C3H5N5 (P2_1/c, No. 14), at 2 GPa by r2SCAN+D3(BJ) => calculated smallest direct gap 3.683 eV
Cs2Li2ZrSe4 (C222, No. 21) by HSE => calculated smallest direct gap 3.551 eV
Zr3GeO8 (I-42m, No. 121), under uniaxial strain of +0.8% in the [001] direction by DFT-LDA => calculated smallest direct gap 4.139 eV
Pb2Se3 (C2/c), on the lattice of Pb2Te3 by M06-SX => calculated smallest direct gap 1.397 eV
Ba3SiS (Imma, No. 74) by DFT-LDA => calculated smallest direct gap 0.337 eV
Mg3Zn5S6Te2 (P3m1, No. 156) by HSE => calculated smallest direct gap 1.389 eV, hole mass (harmonic mean over directions) 0.330 m_e
MgZnSeTe (R3m) by GW (G0W0 from r2SCAN) => calculated smallest direct gap 1.955 eV
hafnium disulfide (P-6m2, No. 187) by B3PW91 => calculated smallest direct gap 2.170 eV, median energy of the optical transitions 6.836 eV